Simulation summary

substitutional Ta on the Si site 2.3 Å below the Mo/Si-terminated (110) surface of tetragonal MoSi2 was studied in rev-vdW-DF2 (remark: this method missed its lab check on pure metals), where its energy to replace one silicon atom with tantalum using the elemental solids as reservoirs equals 1.68 eV and its energy of segregation from the corresponding site 4.5 Å deep to this site (negative if favorable) equals -0.44 eV.